Calculated properties

| formula | system | functional | remark | result |
|---|---|---|---|---|
| α-cristobalite SiO2(101) with 4.9 single silanols per nm² | surface O atom (bonded to Si, and to Mn of the adsorbate; 0.4 Å below the adsorbate-free surface's top heavy atom) beside the adsorbed product of the step O-Mn(EtCp)* + HCOOH → O-Mn(O2CH)* + EtCpH (earlier: Mn(EtCp)2 binds at O-H and loses EtCp as EtCpH), coverage 0.61 per nm² | HSE06 ΔSCF on r2SCAN+rVV10 geometries | its lab check passed, but had no case like this; the product may have lower forms | core-level O 1s binding energy (from the vacuum level of the adsorbate-free surface, calibrated to one measured line) 536.02 eV; core-level O 1s binding-energy shift (relative to the substrate's own line) -1.93 eV |
| wurtzite ZnO(10-10) hydroxylated to 3.0 terminal and 3.0 bridging OH plus 3.0 adsorbed H2O per nm² | surface O atom (bonded to Zn, and to Si of the adsorbate; accepting an H bond from O; 0.1 Å below the adsorbate-free surface's top heavy atom) beside the adsorbed product of the step O-H* + SiH(NMe2)3 → O-SiH(NMe2)2* + HNMe2, coverage 0.75 per nm² | HSE06 ΔSCF on r2SCAN+rVV10 geometries | its lab check passed, but had no case like this; the product may have lower forms | core-level O 1s binding energy (from the vacuum level of the adsorbate-free surface, calibrated to one measured line) 535.14 eV; core-level O 1s binding-energy shift (relative to the substrate's own line) 0.19 eV |
| a-HfO2 (6.7 F/nm²) | O atom (bonded to C, and to Hf of the surface) of intact adsorbed CO2, coverage 0.84 per nm² | r2SCAN ΔSCF on r2SCAN+rVV10 geometries | its lab check passed, but had no case like this; one small patch, and a learned potential made the glass; the surface is metastable, as it has a lower form; a bond of the surface opens | core-level O 1s binding energy (from the vacuum level of the adsorbate-free surface, calibrated to one measured line) 541.35 eV; core-level O 1s binding-energy shift (relative to the substrate's own line) 5.72 eV; initial-state part of the O 1s shift (relative to the substrate's own line) 3.55 eV; final-state (screening) part of the O 1s shift (relative to the substrate's own line) 2.17 eV |
| amorphous Al2O3 with 7.2 OH per nm² | surface O atom (bonded to H and 2 Al, and to W of the adsorbate; donating an H bond to O; 1.3 Å below the adsorbate-free surface's top heavy atom) beside intact adsorbed W(NtBu)2(NMe2)2, coverage 0.45 per nm² | PBEsol ΔSCF on r2SCAN+rVV10 geometries | its lab check passed, but had no case like this; one small patch, and a learned potential made the glass; the surface is metastable, as it has a lower form; at best metastable, as a reacted form is lower | core-level O 1s binding energy (from the vacuum level of the adsorbate-free surface, calibrated to one measured line) 537.14 eV; core-level O 1s binding-energy shift (relative to the substrate's own line) 1.10 eV |